Within RPBE//rev-vdW-DF2, the splitting of SiH2CH3* into CH3* and SiH2* on the Mo5Si3(110) surface with silicon as the outermost layer (remark: not checked against measurements) is found to have a reaction energy (each species adsorbed separately) of 0.65 eV.
The reaction O-H* + RuO4 → O-RuO3(OH)* at a full inhibitor layer of CF3COOH (bound by CF3COOH + OH* → C2O2F3* + H2O; 3.4 per nm²) on a-SiO2 (4.1 OH/nm²) (simulation cell cross-section 1.45 nm²) was studied in optB88-vdW//r²SCAN+rVV10 (remark: not checked against measurements; one patch of a glass that a learned potential made; the slab has a lower form), where its transition-state energy (relative to the separated reactants) equals 1.34 eV, its activation barrier (from the adsorbed state) equals 1.83 eV, its shift of the transition-state energy by the inhibitor (inhibited less uninhibited surface, each at its best site) equals 0.80 eV and its reaction energy (from the separated reactants to the adsorbed products) equals 1.26 eV.
Within GGA-PBEsol, ZrO2:Ti (Pca2₁, Ti on 12.5% of cation sites) ((111) film, -2% biaxial strain, Zr28Ti4O64 SQS cell, single domain, axis 1 = long axis, axis 3 ∥ P (fluorite reference)) (remark: not checked against measurements) is found to have a piezoelectric constant d33,f of a clamped film (along its normal) of -3.55 pm/V.
Within CCSD(T)//ωB97X-D3(BJ), the gas-phase dissociative ionization e⁻ + CClBrI2 → CClI2 + Br⁺ + 2 e⁻ is found to have a thermochemical threshold energy at 0 K of 13.86 eV.
Within RPBE on r²SCAN geometries, the recoil ejection of SiCl from the surface of Si(100)-(2×1), with one OH and one H on each dimer, and every OH on the same side of the row, then modified (OH replaced by Cl: 3.4 per nm²) (kick along the outward normal to the group SiCl as a whole, which has 3 Si-Si bonds to the surface and whose Si lies 1.95 Å below the highest atom, 1.18 nm² cell at 0 K) (remark: the same calculation in r2SCAN missed its lab check on differences between elements' cohesive energies) is found to have a frozen-atom removal energy (to take neutral SiCl far away with every atom frozen) of 5.49 eV.
a free-standing (-101) film of 8 cation layers cut from monoclinic (P21/c) HfO2 (at +1.5% biaxial strain, bare) was studied in HSE06 on r²SCAN+rVV10 geometries (remark: not checked against measurements; the k-mesh can miss a band edge), where its electron affinity (from the bulk band edge, mean of both faces) equals 1.54 eV.
An O atom (bonded to 2 In, 1 Ga and 1 Zn; 2.27 Å from the defect) at an O vacancy (charge +2; the missing O was bonded to 2 In, 1 Ga and 1 Zn; nearest metals In at 2.0 Å, Zn at 2.1 Å, Ga at 2.3 Å, In at 2.8 Å and In at 2.8 Å) in amorphous InGaZnO4 generated with a cooling rate of 3 K/ps was studied in LAK on r²SCAN geometries (remark: such values missed their lab check; a learned potential made the glass; includes a lasting rearrangement of the glass), where its quadrupole coupling C_Q of ¹⁷O equals -2.79 MHz.
tantalum-doped R3m InGaZnO4 with a dopant concentration of 3.1×10²¹ cm⁻³ (25% of the indium sites) (ordered uncharged dopants in a crystal with separate gallium and zinc layers, r2SCAN-optimized lattice of the undoped material, spin-orbit effects ignored) was studied in TASK on r²SCAN geometries (remark: not checked against measurements; one dopant per cell can't show mixed charge states; dopant states pin the Fermi level, so the carrier count is an estimate), where its number of free electrons per dopant equals 0.79.